Computed values

Within r2SCAN, the (10-10) surface of FeTa3S6 (space group P6322) (ending in half a plane of Ta2S4 over FeTa2S4) is found to have a surface energy of 1.4 J/m2.

A (001) slab of Hf$_{3}$CN$_{2}$ (space group Immm) (HfN-terminated, with HfC beneath) was studied in r2SCAN, where its surface energy equals 2.7 J/m2.

A (110) slab of PdSi$_{2}$ (space group Cmce) (Si-terminated, with Pd beneath) was studied in r2SCAN, where its surface energy equals 0.7 J/m2.

The (100) surface of Co5Al6 (space group Immm) (ending in Co5Al6 over Co5Al6) was studied in r2SCAN, where its surface energy equals 2.2 J/m2.